| compound | symmetry | theory | net magnetization [μ_B/atom] |
|---|---|---|---|
| intermetallic Pd2CuCd | I4/mmm, no. 139 | DFT (r2SCAN) | 0.00 |